First-principles data

crystal; symmetry; system; functional; average DOS within approximately ±0.2 eV of the Fermi level [states/eV per atom]
CHf2N4Ti3; R3m; -1% biaxial strain in the (0001) plane; DFT-r2SCAN; 0.352